ordered Hf0.5Zr0.5O2 (space group Pc, No. 7), La dopant on a Zr site, net spin moment: 3 μB for charge +2, 2 μB for charge +1 | HSE06 hybrid DFT (remark: the same atoms are lower as another defect; the spin is unsure; the carrier changes its orbital on the way; the host also self-traps holes; from an extrapolated curve; such barriers missed their lab check, and real ones can be far lower) | Marcus capture barrier (hole capture at charge +1): 0.12 eV